At the harmonic transition-state theory on optB88-vdW//rev-vdW-DF2 level, SiH3N(CH3)2* → SiH2N(CH3)2* + H* over Ni-terminated δ-Ni2Si(100) (axes b < a < c) in the presence of 5.7 Cl per nm² (1.05 nm² cell) (remark: the same calculation in rev-vdW-DF2 missed its lab check on clean surfaces' barriers; the layer rearranges into a higher form than its reference, and a lower one may exist; may be too fast, as any rise to the separated fragments isn't counted) shows a log10 of the reaction probability per collision from the gas (300 °C, if the layer doesn't block it) of 0.0.
At the harmonic transition-state theory on RPBE//rev-vdW-DF2 level, the reaction SiH3N(CH3)2* → N(CH3)2* + SiH3* on Si-terminated tetragonal WSi2(112) precovered with 4.8 CH3 per nm² (1.24 nm² cell) (remark: the layer rearranges into a higher form than its reference, and a lower one may exist; may be too fast, as any rise to the separated fragments isn't counted) shows a log10 of the reaction probability per collision from the gas (300 °C, if the layer doesn't block it) of -29.4.